Calculated properties

compound & space group & case & method & remark & calculated bandgap [eV] & experiment \\
\hline
Pt3S2Se2Te2 & P3m1 & +3% uniaxial strain along [11-20], other dimensions held & DFT-LDA & - & 0.00 & - \\
body-centered cubic platinum & - & - & HSE03 & - & 0.00 & Pt (phase not stated): band gap = 0 eV (a metal, no gap) \\
AuTa$_{2}$ & Fmmm & - & r2SCAN meta-GGA & - & 0.00 & - \\
PtSi$_{4}$ & Ccce & at 5 GPa & HSE12s & - & 0.00 & - \\
CuYO$_{3}$ & R$\bar{3}$c & - & HSE06 hybrid DFT & - & 0.00 & - \\
TlLa$_{2}$NaSe$_{3}$S & C2/m & C2/m atomic arrangement with 42% mixed pairs & HSE06 hybrid DFT & - & 2.11 & - \\
Co4Pt5Zn & P4/mmm & - & r2SCAN meta-GGA & - & 0.00 & - \\
Zr$_{2}$Hf$_{2}$S$_{5}$Te$_{3}$ & Pm & -3.6% strain along [001], no Poisson relaxation & HSE06+D3(BJ) & - & 0.00 & - \\
SnErO & P4/nmm & - & HSE06 hybrid DFT & - & 0.00 & - \\
C$_{5}$H$_{4}$O$_{3}$ & P2$_{1}$/c & - & DD-PBE0 & - & 6.57 & - \\
CH$_{4}$N$_{2}$Se & P2$_{1}$2$_{1}$2 & at 3 GPa & HSE06+D3 & - & 3.27 & - \\
Ga$_{2}$Au$_{2}$Sr & Fddd & - & HSEsol & - & 0.00 & - \\
C10H6Cl2N2O4 & P-1 & +1% biaxial strain in the (001) plane & DFT-LDA & - & 1.30 & - \\
Nb6C & P-31m & on the lattice of Zr6C & HSE06 hybrid DFT & - & 0.00 & - \\
Pb2CdBr6 & P-31m & - & DSH & - & 4.37 & - \\
BiPtBaO$_{6}$ & P$\bar{3}$1m & - & GGA-PBEsol & - & 0.00 & - \\
AlCo$_{5}$ & P4/mmm & - & HISS & - & 0.00 & - \\
VZrS$_{3}$Se & Pm & ε_[010] = -0.75%, uniaxial & HSE06 hybrid DFT & doubtful & 0.29 & - \\
H-phase AlTi$_{2}$N & - & (11$\bar{2}$0) biaxial strain, ε = -1.5% & BLYP & - & 0.00 & unstrained AlTi2N (MAX phase, P63/mmc): band gap = 0 eV (a metal, no gap) \\
BaSrSnO4 & Cmc21 & - & HSE06 hybrid DFT & - & 4.44 & - \\
corundum-type Mg4Ta2O9 & P-3c1 & at 12 GPa & TPSSh & - & 5.38 & - \\
Ga$_{2}$ZnTa & P4/mmm & keeping the TaZnAl$_{2}$ lattice & MS2 & - & 0.00 & - \\
C$_{2}$N$_{4}$O$_{4}$Te$_{3}$ & C2/c & ε_[010] = +2.4%, uniaxial & DFT-LDA & - & 0.79 & - \\
VZr$_{2}$HfN$_{4}$ & Cm & +1.5% strain along [100], no Poisson relaxation & HISS & - & 0.00 & - \\
SiGe$_{3}$ & Imm2 & - & r2SCAN meta-GGA & - & 0.33 & - \\
Zn$_{2}$CaO$_{3}$ & Immm & at 5 GPa & B3LYP & - & 3.48 & - \\
wurtzite-derived zinc silicon nitride & - & - & HSE06 hybrid DFT & - & 4.83 & - \\
NbRb$_{3}$O$_{4}$ & I$\bar{4}$2m & - & HSE06 hybrid DFT & - & 4.69 & - \\
Hg$_{2}$BeSeTe$_{2}$ & Imm2 & - & revPBE0 & - & 1.45 & - \\
NbRu4Al3 & Cmmm & +1.6% biaxial strain in the (100) plane, other dimensions held & HISS & - & 0.00 & - \\
Y3Pt2Ni3 & P-62m & - & PBEsol+DMFT & - & 0.00 & - \\
AuZn5 & Amm2 & - & r2SCAN meta-GGA & - & 0.00 & - \\